1. MoO2(acac)* → MoO2* + acac* on Mo(321), acac: acetylacetonate: r2SCAN+rVV10//rev-vdW-DF2 (remark: this method puts whole depositions too far uphill) surface reaction energy ΔE, each adsorbate in its own cell -0.75 eV
2. cyclo[C(CCH)CCHCHCH]_ads → cyclo[C(CC)CCHCHCH]_ads + H_ads at the Al/Ni-terminated NiAl(110) surface: r2SCAN+rVV10//rev-vdW-DF2 (remark: not checked against measurements) surface reaction energy ΔE, each adsorbate in its own cell 0.17 eV
3. the reaction NH3* + F* → NH2* + HF* on Ir(111): r2SCAN+rVV10//rev-vdW-DF2 (remark: not checked against measurements) surface reaction energy ΔE, each adsorbate in its own cell 0.49 eV
4. a-SiO2 with a surface OH coverage of 4.1 per nm², reaction [C4H10O3P]* + Ru(PhEt)(Et-chd) → [C4H10O3P]Ru(PhEt)* + Et-chd (Ru(PhEt)(Et-chd) = (1-ethyl-1,4-cyclohexadiene)(ethylbenzene)ruthenium) at a full inhibitor layer of butylphosphonic acid (bound by BuPO3H2 + OH* → PC4H10O3* + H2O; 3.4 per nm²), simulation cell cross-section 1.45 nm²: rev-vdW-DF2//r2SCAN+rVV10 (remark: not checked against measurements; one patch of a glass that a learned potential made; the slab has a lower form) ΔE, separated reactants → separated products 2.79 eV
5. hydroxylated monoclinic HfO2(-111) with 2.3 terminal and 2.3 bridging OH/nm², reaction O-H* + SiH3(NSi2H6) → O-SiH3* + disilazane (first ligand exchange), periodic surface cell, 1.31 nm²: rev-vdW-DF2//r2SCAN+rVV10 (remark: not checked against measurements) reaction energy for the lowest-energy site found, between separated reactants and separated products -0.54 eV
6. chlorine transfer from adsorbed Al(N(CH3)2)Cl to the Al-terminated RuAl(100) surface leaving adsorbed Al(N(CH3)2): r2SCAN+rVV10//rev-vdW-DF2 (remark: this method puts whole depositions too far uphill) surface reaction energy ΔE, each adsorbate in its own cell 0.50 eV
7. clean TiN (100) facet, reaction Ta(NMe2)5 → C10H29N5Ta* + H* (by C-H scission, with the H going to the surface's N; Ta(NMe2)5 = pentakis(dimethylamido)tantalum), simulation cell cross-section 1.16 nm²: optB88-vdW//r2SCAN+rVV10 (remark: not checked against measurements) reaction energy with the products still adsorbed, referenced to the separated reactants -1.01 eV
8. pristine Ru(0001), reaction MoO2Cl2 → MoO2Cl* + Cl* at a full inhibitor layer of acetylacetone (enol) (bound by Hacac → C5H7O2* + ½ H2; 2.5 per nm²), simulation cell cross-section 1.57 nm²: optB88-vdW//r2SCAN+rVV10 (remark: not checked against measurements; other bonds change too) reaction energy with the products still adsorbed, referenced to the separated reactants -0.89 eV
9. the reaction CH3C(CH3)NCCH2* → CH3C(CH3)NC* + CH2* on Ni/Si-terminated NiSi(111): optB88-vdW//rev-vdW-DF2 (remark: not checked against measurements) surface reaction energy ΔE, each adsorbate in its own cell -0.24 eV
10. the reaction AlHF2* → AlHF* + F* on Al/Co-terminated CoAl(110): rev-vdW-DF2 (remark: this method puts whole depositions too far uphill) surface reaction energy ΔE, each adsorbate in its own cell 0.66 eV
11. CH2CNHCH(a) → CH2CNHC(a) + H(a) on CoSi(100)-Co/Si: RPBE//rev-vdW-DF2 (remark: not checked against measurements) surface reaction energy ΔE, each adsorbate in its own cell 0.81 eV
12. the reaction Si3H8* → SiH3SiH2* + SiH3* on Ru/Si-terminated CsCl-type RuSi(110): rev-vdW-DF2 (remark: not checked against measurements; an adsorbate has partly split; a bond is so stretched that an adsorbate may be little more than its pieces) surface reaction energy ΔE, each adsorbate in its own cell -0.01 eV
13. CHCHO* → C2H2* + O* on Ni(111): r2SCAN+rVV10//rev-vdW-DF2 (remark: not checked against measurements) surface reaction energy ΔE, each adsorbate in its own cell -0.72 eV
14. splitting of chemisorbed CH2N into adsorbed CH2 and a nitrogen adatom on Al-terminated Al3Ti(110): optB88-vdW//rev-vdW-DF2 (remark: not checked against measurements) surface reaction energy ΔE, each adsorbate in its own cell -0.37 eV
15. reaction Ti(C6H6)* → Ti* + C6H6* on Si-terminated TiSi(210) (axes b < c < a): rev-vdW-DF2 (remark: this method puts whole depositions too far uphill) surface reaction energy ΔE, each adsorbate in its own cell 1.74 eV
16. Si32C16O48H32 model of organosilicate glass (SiCOH) in which one bridge in four is CH2, reaction Si-C + HCl → Si-Cl + H-C of one molecule with one Si-C bond, at a typical Si–C linkage of 1.86 Å, target Si bonded to 2 O and 2 C, leaving C to 2 H and 2 Si, with Si–C–X angles of 107°, 110° and 115°: r2SCAN on r2SCAN+rVV10 geometries (remark: the same calculation in r2SCAN+rVV10 missed its lab check on reaction energies; the glass is a bond-switching model) reaction energy relative to the gas-phase molecule and the pristine glass (negative = exothermic) 0.53 eV
17. NH* dissociation to H* and N* on the Rh(111) surface: optB88-vdW//rev-vdW-DF2 (remark: not checked against measurements) surface reaction energy ΔE, each adsorbate in its own cell 0.15 eV
18. splitting of Al(CH3)3Cl* into Al(CH3)2Cl* + CH3* on the mixed aluminum/scandium-terminated Al3Sc(111) surface: r2SCAN+rVV10//rev-vdW-DF2 (remark: this method puts whole depositions too far uphill; an adsorbate has partly split) surface reaction energy ΔE, each adsorbate in its own cell -0.68 eV
19. conversion of adsorbed CH2CHCH2O and adsorbed oxygen into adsorbed CHCHCH2O and adsorbed OH on Co(0001): RPBE//rev-vdW-DF2 (remark: not checked against measurements) surface reaction energy ΔE, each adsorbate in its own cell 0.38 eV
20. pristine W(110), reaction C2H5S* → C2H5* + S* at a full inhibitor layer of diethyl sulfide (bound by Et2S → C2H5S* + C2H5*; 2.7 per nm²), simulation cell cross-section 1.48 nm²: rev-vdW-DF2//r2SCAN+rVV10 (remark: r2SCAN+rVV10 missed its lab check on layers' densities and losses; the products may lie far above their lowest places) reaction energy ΔE, products in the adsorbed state -0.79 eV
21. splitting of chemisorbed SiH2Br into adsorbed SiH2 and a bromine adatom on Si-terminated TaSi2(10-12): optB88-vdW//rev-vdW-DF2 (remark: not checked against measurements) surface reaction energy ΔE, each adsorbate in its own cell -0.51 eV
22. the reaction CHCHCHO* → CHCHCH* + O* on Cu(111): rev-vdW-DF2 (remark: not checked against measurements) surface reaction energy ΔE, each adsorbate in its own cell 0.64 eV
23. the reaction SiH2F2* → SiHF2* + H* on Si/Ti-terminated C54-TiSi2(131) (axes a < b < c): RPBE//rev-vdW-DF2 (remark: not checked against measurements) surface reaction energy ΔE, each adsorbate in its own cell -0.44 eV
24. a-Al2O3 with a surface OH coverage of 7.2 per nm², reaction Mo(CO)6 → Mo(CO)5* + CO at a full inhibitor layer of methanesulfonic acid (bound by MeSO3H + OH* → CH3SO3* + H2O; 3.6 per nm²), simulation cell cross-section 1.11 nm²: rev-vdW-DF2//r2SCAN+rVV10 (remark: not checked against measurements; one patch of a glass that a learned potential made; the slab has a lower form) reaction energy with the products still adsorbed, referenced to the separated reactants 1.77 eV, ΔE, separated reactants → separated products 1.89 eV
25. decomposition of adsorbed SiH3N(CH3)2 to adsorbed SiH2N(CH3)2 and adsorbed H on the silicon-terminated (10-11) face of hexagonal MoSi2: RPBE//rev-vdW-DF2 (remark: not checked against measurements; the surface itself rearranges) surface reaction energy ΔE, each adsorbate in its own cell -0.98 eV
26. amorphous Si3N4 with 4.3 F and 4.3 NH per nm², reaction Mo(CO)6 → MoC6O6* (in which the surface's Si-N bond parts), 1.16 nm² cell: HSE06-D3(BJ)//r2SCAN+rVV10 (remark: not checked against measurements; its edge-sharing tetrahedra may be unusually reactive; one patch of a glass that a learned potential made; the slab has a lower form) reaction energy with the products still adsorbed, referenced to the separated reactants -0.56 eV
27. dissociation of adsorbed SiFI2 into adsorbed SiFI and an adsorbed I atom on Si-terminated MnP-type RhSi(011) (axes b < a < c): r2SCAN+rVV10//rev-vdW-DF2 (remark: not checked against measurements) surface reaction energy ΔE, each adsorbate in its own cell -0.59 eV
28. reaction Pt(acac)2* + H* → Pt(acac)* + Hacac* on Si-terminated PtSi(011) (axes b < a < c), Hacac: acetylacetone (enol), acac: acetylacetonate: optB88-vdW//rev-vdW-DF2 (remark: this method puts whole depositions too far uphill) surface reaction energy ΔE, each adsorbate in its own cell -2.54 eV
29. the reaction N2* → 2 N* on Al-terminated γ-TiAl(110): RPBE//rev-vdW-DF2 (remark: not checked against measurements) surface reaction energy ΔE, each adsorbate in its own cell -2.77 eV
30. CHOH* → COH* + H* on Pt(111): rev-vdW-DF2 (remark: not checked against measurements) surface reaction energy ΔE, each adsorbate in its own cell -0.60 eV
31. surface reaction Ta(CH3)3* → Ta(CH3)2* + CH3* on the N termination of ε-phase TaN(10-11): RPBE//rev-vdW-DF2 (remark: this method puts whole depositions too far uphill) surface reaction energy ΔE, each adsorbate in its own cell -0.53 eV
32. Al(CH3)2Cl + TaI5 → Al(CH3)2ClI + TaI4 reaction with all species adsorbed on Al-terminated Al3Ta(110): RPBE//rev-vdW-DF2 (remark: this method puts whole depositions too far uphill) surface reaction energy ΔE, each adsorbate in its own cell -1.17 eV